Simulation summary

r2SCAN+rVV10 predicts that a vacuum-separated HfO$_{2}$ (100) slab containing 6 cation planes and constructed from the nonpolar orthorhombic structure (space group Pbcn) (each surface loses 1 O per 30 Å² cell and gains 2 F per O lost, hkl referred to a 4.9 × 5.7 × 5.2 Å cell) (remark: not checked against measurements) has a surface energy (mean of both faces, relative to the crystal and free HF and H2O at 0 K) of 0.70 J/m2, an energy relative to the bulk monoclinic (P21/c) phase and free HF and H2O at 0 K of 337.6 meV per cation, an energy of the crystal that it was cut from relative to the bulk monoclinic (P21/c) phase of 120.4 meV per cation, an energy change from the bare film (per O replaced by 2 F, taking up HF and giving off H2O, negative if favorable) of -3.048 eV, a magnitude of the difference between its faces' vacuum levels of 0.00 eV and a change in ionisation energy from the bare film (from the bulk band edge, mean of both faces) of 0.73 eV.